compound, space group, theory, result, experimental value
K2BeF4, Pnma, r²SCAN, electron density-of-states effective mass 0.57 m_e; 300 K effective density of conduction-band states NC 1.1e+19 cm^-3; ΔE to next CB 1.44 eV; hole effective mass 15 m_e; density-of-states mass md* for holes 11 m_e; effective density of states at the valence band edge at 300 K 8.8e+20 cm^-3, -
FrNiInF6, Imma, r²SCAN+U, electron density-of-states effective mass 0.54 m_e; 300 K effective density of conduction-band states NC 9.9e+18 cm^-3; ΔE to next CB (same spin) 1.21 eV; hole effective mass 5.3 m_e; density-of-states mass md* for holes 12 m_e; effective density of states at the valence band edge at 300 K 1.1e+21 cm^-3, -
Tl2VHCl6, P21/c, r²SCAN+U+rVV10, electron density-of-states effective mass 7.0 m_e; 300 K effective density of conduction-band states NC 4.6e+20 cm^-3; ΔE to next CB (same spin) 0.00 eV; energy offset to the CBM of the other spin channel 1.21 eV; hole effective mass 3.7 m_e; density-of-states mass md* for holes 3.4 m_e, -
UC10O2N2H10Cl4, P-1, r²SCAN+rVV10, electron density-of-states effective mass 5.6 m_e; 300 K effective density of conduction-band states NC 3.3e+20 cm^-3; ΔE to next CB 0.05 eV; hole effective mass 4.8 m_e; density-of-states mass md* for holes 4.9 m_e; effective density of states at the valence band edge at 300 K 2.7e+20 cm^-3, -
CuCrO4, Imma, r²SCAN+rVV10, electron density-of-states effective mass 8.7 m_e; 300 K effective density of conduction-band states NC 6.4e+20 cm^-3; ΔE to next CB (same spin) 0.04 eV; hole effective mass 3.8 m_e; density-of-states mass md* for holes 3.2 m_e; effective density of states at the valence band edge at 300 K 1.4e+20 cm^-3, -
ZnIn3AsTe4, P1, r²SCAN+rVV10, electron density-of-states effective mass 0.10 m_e; 300 K effective density of conduction-band states NC 8.5e+17 cm^-3; ΔE to next CB 1.84 eV; hole effective mass 0.55 m_e; density-of-states mass md* for holes 1.1 m_e; effective density of states at the valence band edge at 300 K 2.9e+19 cm^-3, -
CaMgBiI, R-3m, r²SCAN+rVV10, electron density-of-states effective mass 1.4 m_e; 300 K effective density of conduction-band states NC 4.3e+19 cm^-3; ΔE to next CB 0.33 eV; hole effective mass 0.82 m_e; density-of-states mass md* for holes 1.9 m_e; effective density of states at the valence band edge at 300 K 6.6e+19 cm^-3, -
TiO2, Pnma, r²SCAN, electron density-of-states effective mass 4.0 m_e; 300 K effective density of conduction-band states NC 2e+20 cm^-3; ΔE to next CB 0.00 eV; hole effective mass 3.3 m_e; density-of-states mass md* for holes 6.2 m_e; effective density of states at the valence band edge at 300 K 3.9e+20 cm^-3, "TiO2 (anatase, I41/amd): hole mass = 0.8 m_e"
NpTaO5, C2/c, r²SCAN, electron density-of-states effective mass 4.4 m_e; 300 K effective density of conduction-band states NC 2.3e+20 cm^-3; ΔE to next CB (same spin) 0.02 eV; hole effective mass 38 m_e; density-of-states mass md* for holes 21 m_e; effective density of states at the valence band edge at 300 K 2.4e+21 cm^-3, -
Sr3CuPtO6, C2/c, r²SCAN, electron density-of-states effective mass 22 m_e; 300 K effective density of conduction-band states NC 2.7e+21 cm^-3; ΔE to next CB (same spin) 0.00 eV; hole effective mass 4.6 m_e; density-of-states mass md* for holes 8.5 m_e; effective density of states at the valence band edge at 300 K 6.2e+20 cm^-3, -
O'3-NaNiO2, C2/m, r²SCAN+U, electron density-of-states effective mass 4.0 m_e; 300 K effective density of conduction-band states NC 2e+20 cm^-3; ΔE to next CB (same spin) 1.53 eV; hole effective mass 2.3 m_e; density-of-states mass md* for holes 4.1 m_e; effective density of states at the valence band edge at 300 K 2.1e+20 cm^-3, -
LiAgSrCl4, Imma, r²SCAN+rVV10, electron density-of-states effective mass 0.50 m_e; 300 K effective density of conduction-band states NC 8.8e+18 cm^-3; ΔE to next CB 1.21 eV; hole effective mass 4.1 m_e; density-of-states mass md* for holes 6.2 m_e; effective density of states at the valence band edge at 300 K 3.9e+20 cm^-3, -
CsNaC2, Pbcm, r²SCAN, electron density-of-states effective mass 1.7 m_e; 300 K effective density of conduction-band states NC 5.5e+19 cm^-3; ΔE to next CB 0.18 eV; hole effective mass 6.7 m_e; density-of-states mass md* for holes 11 m_e; effective density of states at the valence band edge at 300 K 8.6e+20 cm^-3, -
K2CuAsBr6, Fm-3m, r²SCAN+rVV10, electron density-of-states effective mass 0.65 m_e; 300 K effective density of conduction-band states NC 1.3e+19 cm^-3; ΔE to next CB 2.53 eV; hole effective mass 0.35 m_e; density-of-states mass md* for holes 0.96 m_e; effective density of states at the valence band edge at 300 K 2.4e+19 cm^-3, -
KCuPdSe5, P21/m, r²SCAN, electron density-of-states effective mass 2.5 m_e; 300 K effective density of conduction-band states NC 9.6e+19 cm^-3; ΔE to next CB 0.17 eV; hole effective mass 1.4 m_e; density-of-states mass md* for holes 2.6 m_e; effective density of states at the valence band edge at 300 K 1e+20 cm^-3, -
Rb3(AsF6)Cl2, C2/m, r²SCAN, electron density-of-states effective mass 1.0 m_e; 300 K effective density of conduction-band states NC 2.5e+19 cm^-3; ΔE to next CB 1.61 eV; hole effective mass 6.2 m_e; density-of-states mass md* for holes 5.8 m_e; effective density of states at the valence band edge at 300 K 3.5e+20 cm^-3, -
SrLaScO4, I4mm, r²SCAN, electron density-of-states effective mass 0.76 m_e; 300 K effective density of conduction-band states NC 1.7e+19 cm^-3; ΔE to next CB 0.54 eV; hole effective mass 2.0 m_e; density-of-states mass md* for holes 9.0 m_e; effective density of states at the valence band edge at 300 K 6.7e+20 cm^-3, -
C14H18Br2HgN2, P-1, r²SCAN+rVV10, electron density-of-states effective mass 2.6 m_e; 300 K effective density of conduction-band states NC 1e+20 cm^-3; ΔE to next CB 0.06 eV; hole effective mass 5.7 m_e; density-of-states mass md* for holes 6.7 m_e; effective density of states at the valence band edge at 300 K 4.3e+20 cm^-3, -
Mn3Fe3(PO4)4, P21, r²SCAN+U, electron density-of-states effective mass 0.41 m_e; 300 K effective density of conduction-band states NC 6.5e+18 cm^-3; ΔE to next CB (same spin) 0.21 eV; energy offset to the CBM of the other spin channel 0.11 eV; density-of-states mass md* for holes 21 m_e; effective density of states at the valence band edge at 300 K 2.5e+21 cm^-3, -
Ag2GaCrO4, P-3m1, r²SCAN+U, electron density-of-states effective mass 0.55 m_e; 300 K effective density of conduction-band states NC 1e+19 cm^-3; ΔE to next CB (same spin) 0.75 eV; hole effective mass 2.2 m_e; density-of-states mass md* for holes 5.1 m_e; effective density of states at the valence band edge at 300 K 2.9e+20 cm^-3, -
Sr2In3PaSe6, C2/m, r²SCAN+rVV10, electron density-of-states effective mass 15 m_e; 300 K effective density of conduction-band states NC 1.4e+21 cm^-3; ΔE to next CB 0.04 eV; hole effective mass 0.63 m_e; density-of-states mass md* for holes 0.67 m_e; effective density of states at the valence band edge at 300 K 1.4e+19 cm^-3, -
Mg10Si3O14(OH)4, Pnnm, r²SCAN, electron density-of-states effective mass 0.41 m_e; 300 K effective density of conduction-band states NC 6.5e+18 cm^-3; ΔE to next CB 0.81 eV; hole effective mass 5.8 m_e; density-of-states mass md* for holes 4.2 m_e; effective density of states at the valence band edge at 300 K 2.2e+20 cm^-3, -
CsCoRuCl6, C2, r²SCAN+U+rVV10, electron density-of-states effective mass 11 m_e; 300 K effective density of conduction-band states NC 9.2e+20 cm^-3; ΔE to next CB (same spin) 1.28 eV; hole effective mass 12 m_e; density-of-states mass md* for holes 8.7 m_e; effective density of states at the valence band edge at 300 K 6.5e+20 cm^-3, -
AcNpN2I, P21/m, r²SCAN+rVV10, electron density-of-states effective mass 9.2 m_e; 300 K effective density of conduction-band states NC 7e+20 cm^-3; ΔE to next CB (same spin) 0.21 eV; hole effective mass 4.8 m_e; density-of-states mass md* for holes 8.1 m_e; effective density of states at the valence band edge at 300 K 5.7e+20 cm^-3, -
ZnIn2Te2Se2, P1, r²SCAN+rVV10, electron density-of-states effective mass 0.14 m_e; 300 K effective density of conduction-band states NC 1.3e+18 cm^-3; ΔE to next CB 0.84 eV; hole effective mass 0.42 m_e; density-of-states mass md* for holes 0.82 m_e; effective density of states at the valence band edge at 300 K 1.8e+19 cm^-3, -
Na3Tl2I5, R-3m, r²SCAN+rVV10, electron density-of-states effective mass 1.4 m_e; 300 K effective density of conduction-band states NC 4.2e+19 cm^-3; ΔE to next CB 0.31 eV; hole effective mass 0.84 m_e; density-of-states mass md* for holes 1.0 m_e; effective density of states at the valence band edge at 300 K 2.6e+19 cm^-3, -
Sr4Y2Fe6O15, Fmm2, r²SCAN+U, electron density-of-states effective mass 1.2 m_e; 300 K effective density of conduction-band states NC 3.5e+19 cm^-3; ΔE to next CB (same spin) 0.42 eV; hole effective mass 31 m_e; density-of-states mass md* for holes 20 m_e; effective density of states at the valence band edge at 300 K 2.3e+21 cm^-3, -
Cs2VSe2S, C2/m, r²SCAN+rVV10, electron density-of-states effective mass 3.7 m_e; 300 K effective density of conduction-band states NC 1.8e+20 cm^-3; ΔE to next CB 0.42 eV; hole effective mass 5.8 m_e; density-of-states mass md* for holes 8.9 m_e; effective density of states at the valence band edge at 300 K 6.7e+20 cm^-3, -
C2H8N10O4, P21/c, r²SCAN+rVV10, electron density-of-states effective mass 14 m_e; 300 K effective density of conduction-band states NC 1.3e+21 cm^-3; ΔE to next CB 0.00 eV; hole effective mass 13 m_e; density-of-states mass md* for holes 16 m_e; effective density of states at the valence band edge at 300 K 1.5e+21 cm^-3, -
Ba6ZrO8, Fm-3m, r²SCAN, electron density-of-states effective mass 0.70 m_e; 300 K effective density of conduction-band states NC 1.5e+19 cm^-3; ΔE to next CB 0.10 eV; hole effective mass 1.6 m_e; density-of-states mass md* for holes 4.8 m_e; effective density of states at the valence band edge at 300 K 2.6e+20 cm^-3, -
PtGa2Cl8, C2/m, r²SCAN+rVV10, electron density-of-states effective mass 14 m_e; 300 K effective density of conduction-band states NC 1.3e+21 cm^-3; ΔE to next CB 1.66 eV; hole effective mass 8.5 m_e; density-of-states mass md* for holes 17 m_e; effective density of states at the valence band edge at 300 K 1.8e+21 cm^-3, -
RbAgAl2Br8, P-3, r²SCAN+rVV10, electron density-of-states effective mass 0.36 m_e; 300 K effective density of conduction-band states NC 5.4e+18 cm^-3; ΔE to next CB 1.43 eV; hole effective mass 4.2 m_e; density-of-states mass md* for holes 9.0 m_e; effective density of states at the valence band edge at 300 K 6.7e+20 cm^-3, -